First-principles data

With PET-OMat-S (machine-learned potential), we obtain for Heusler Co2FeSi a minimum optical phonon frequency ω_min at the Γ point (imaginary modes negative) of 211.0 cm⁻¹.
Calculations on CuPtSrZn (R3m) (uniaxial strain ∥ [1-100]: +2.4%, transverse dimensions constant) with PET-OMat-S (machine-learned potential) yield a minimum optical phonon frequency ω_min at the Γ point (imaginary modes negative) of 61.58 cm⁻¹.
Calculations on AsGa5N4 (I-4m2) with DFT-r2SCAN yield a minimum optical phonon frequency ω_min at the Γ point (imaginary modes negative) of 77.53 cm⁻¹.
With PET-OMat-S (machine-learned potential), we obtain for zinc-blende BeS (F-43m) (+2% uniaxial strain along [001], other dimensions held) a minimum optical phonon frequency ω_min at the Γ point (imaginary modes negative) of 539.7 cm⁻¹.
With DFT-r2SCAN, we obtain for AgCu5 (P4/mmm) (at 20 gigapascals) a minimum optical phonon frequency ω_min at the Γ point (imaginary modes negative) of 100.6 cm⁻¹.
Calculations on Ru6TaW (P4/mmm) with DFT-PBEsol yield a minimum optical phonon frequency ω_min at the Γ point (imaginary modes negative) of 109.8 cm⁻¹, a phonon-limited basal-plane resistivity at 300 K of 11.86 uOhm cm, a c-axis ρ_e-ph at 300 K of 13.83 uOhm cm, an EPC constant λ of 0.657 and a 300 K electron mean free path of 6.179 nm.
With DFT-r2SCAN, we obtain for Bi4CdIn4S (R3m) a minimum optical phonon frequency ω_min at the Γ point (imaginary modes negative) of 18.61 cm⁻¹.
With DFT-PBEsol, we obtain for CGaTaTi (P-3m1) (lattice parameters set to HfTaGaC values) a minimum optical phonon frequency ω_min at the Γ point (imaginary modes negative) of 67.01 cm⁻¹.
Calculations on CCuNO (Cmcm) with rVV10 yield a minimum optical phonon frequency ω_min at the Γ point (imaginary modes negative) of -77.81 cm⁻¹.
Calculations on tantalum pentoxide (Ta2O5) (Fdd2) (lattice parameters set to V2O5 values) with DFT-PBEsol yield a minimum optical phonon frequency ω_min at the Γ point (imaginary modes negative) of 56.19 cm⁻¹, an average electronic part of the relative permittivity of 3.674 and a mean long-wavelength refractive index of 1.917. In experiments on unstrained Ta2O5 (phase not stated), the electronic permittivity is 4.84 (refractive index squared) and the refractive index is 2.24 (single crystal, at 514.5 nm).
With DFT-PBEsol, we obtain for Ca2Cl5Rb (Immm) (at 6 gigapascals) a minimum optical phonon frequency ω_min at the Γ point (imaginary modes negative) of 84.41 cm⁻¹, an average electronic part of the relative permittivity of 3.297 and a mean long-wavelength refractive index of 1.816.
Calculations on AgMgPdY (F-43m) with SevenNet-l3i5 (machine-learned potential) yield a minimum optical phonon frequency ω_min at the Γ point (imaginary modes negative) of 59.96 cm⁻¹.
Calculations on cesium hexafluoroaurate (CsAuF6) (R-3) (under biaxial strain of -3% in the (10-10) plane) with DFT-r2SCAN yield a minimum optical phonon frequency ω_min at the Γ point (imaginary modes negative) of 63.42 cm⁻¹, an average electronic part of the relative permittivity of 2.511 and a mean long-wavelength refractive index of 1.585.
With DFT-r2SCAN, we obtain for InN2Sc (Pmmn) (under uniaxial strain of -2% in the [001] direction) a minimum optical phonon frequency ω_min at the Γ point (imaginary modes negative) of 124.1 cm⁻¹, a lattice thermal conductivity (κ_xx + κ_yy + κ_zz)/3 at 300 K of 14.21 W/m-K and a κ_l,avg (300 K, no isotope scattering) of 14.22 W/m-K.
With PET-OMAD-S (machine-learned potential), we obtain for Al3As2GaPSb (Pm) (under biaxial strain of -0.5% in the (001) plane) a minimum optical phonon frequency ω_min at the Γ point (imaginary modes negative) of 48.20 cm⁻¹.
With DFT-PBEsol, we obtain for aluminum tetraoxycarbide (Al4CO4) (Cmc21) (under biaxial strain of +1% in the (001) plane) a minimum optical phonon frequency ω_min at the Γ point (imaginary modes negative) of 152.2 cm⁻¹, an average electronic part of the relative permittivity of 3.369 and a mean long-wavelength refractive index of 1.835. When unstrained Al4CO4 (orthorhombic) is measured, the refractive index is 2.01 (at 589 nm, greatest principal value).